DFT results

Zn₂SnO₄ (P₄₁₂₂) with Cl replacing 3.12% of the O atoms, i.e. 1.5×10²¹ Cl atoms per cm³, periodic array of neutral dopants, site beside 3 Zn and 1 Sn, at the undoped r2SCAN lattice, site symmetry 1, no spin-orbit coupling by r²SCAN (remark: not checked against measurements) → EF − EC 1.365 eV
amorphous SiO₂ (4.1 OH/nm²), etch step (*O)2Si(OH)2 + HF(g) + NH3(g) → (*O)SiF(OH)2 + *OH + NH3(g) (HF breaking the Si-O back bond, with NH3 as the proton's relay), at a site where one Si atom starts bonded to O at 1.60, O at 1.63, O at 1.64, O at 1.64 Å, 1.45 nm² cell by HSE06-D3(BJ)//r2SCAN+rVV10 (remark: not checked against measurements; a proton is already shared or passed in the adsorbed state; one patch of a glass that a learned potential made; one site of one small amorphous model; the surface is metastable, as it has a lower form) → co-adsorption energy of both molecules before reaction (negative if bound) -1.76 eV